Pt2CoFeB4 (Pm), ε_biax = +1.6% in the (100) plane by LDA (remark: doubtful: the average over energy may be far from the value at the Fermi level itself, and can even change the other way) -> average DOS within approximately ±0.2 eV of the Fermi level 0.253 states/eV per atom
Zn6VNb (P4/mmm), (001)-plane biaxial strain: +3%, cell clamped out of plane by LDA -> average DOS within approximately ±0.2 eV of the Fermi level 0.478 states/eV per atom
MnP-type PdSi (Pnma), +4.5% biaxial strain in the (010) plane by SCAN -> average DOS within approximately ±0.2 eV of the Fermi level 0.287 states/eV per atom
InPt4Gd (F-43m), (001)-plane biaxial strain: +1.5%, cell clamped out of plane by PBEsol -> average DOS within approximately ±0.2 eV of the Fermi level 0.573 states/eV per atom, spin polarisation near the Fermi level -1.64 %, maximum local spin moment 6.919 μB, strain energy 9.539 meV per atom, mean in-plane normal stress in the tension-positive convention 5.415 GPa
Ti3HfC2N2 (Pmm2), +1.5% uniaxial deformation along [010] by PBEsol -> average DOS within approximately ±0.2 eV of the Fermi level 0.283 states/eV per atom, strain energy 3.844 meV per atom, uniaxial stress (+ tensile, − compressive) 8.034 GPa
TaK2Cl6 (Fm-3m) by revPBE -> average DOS within approximately ±0.2 eV of the Fermi level 0.804 states/eV per atom
WN (P6_3mc) by PBE -> average DOS within approximately ±0.2 eV of the Fermi level 0.695 states/eV per atom, ⟨v_F⟩ 3.916 10⁵ m/s
rock-salt TiN (Fm-3m), +3% uniaxial strain along [001], other dimensions held by r²SCAN -> average DOS within approximately ±0.2 eV of the Fermi level 0.429 states/eV per atom, ⟨v_F⟩ 6.979 10⁵ m/s, strain energy 13.36 meV per atom, uniaxial stress (+ tensile, − compressive) 15.13 GPa
SiC (P63/mmc) by r²SCAN -> average DOS within approximately ±0.2 eV of the Fermi level 0.100 states/eV per atom
high-temperature hexagonal CuCsCl3 (P6_3/mmc), at 2 gigapascals by PW91 -> average DOS within approximately ±0.2 eV of the Fermi level 0.738 states/eV per atom, spin polarisation near the Fermi level -93.03 %, maximum local spin moment 0.521 μB; vs experiment: CuCsCl3 (phase not stated) at ambient pressure: ordered moment = 0.58 μB (for Cu, 4.2 K, neutron diffraction)
WHfCSi (R3m) by WC -> average DOS within approximately ±0.2 eV of the Fermi level 0.399 states/eV per atom, ⟨v_F⟩ 3.891 10⁵ m/s
Pd (Fm-3m) by PBE -> average DOS within approximately ±0.2 eV of the Fermi level 2.249 states/eV per atom, ⟨v_F⟩ 2.794 10⁵ m/s, polycrystalline shear modulus in the Voigt-Reuss-Hill approximation 46.21 GPa, Hill-averaged Young's modulus 127.2 GPa, elastic stiffness constant C11 207.6 GPa, elastic stiffness constant C12 154.5 GPa; vs experiment: shear modulus = 46.1 GPa (fcc), Young's modulus = 121 GPa (isotropic mean value), C11 = 227.1 GPa (fcc, 298 K), C12 = 176.04 GPa (fcc, single crystal, 300 K, adiabatic)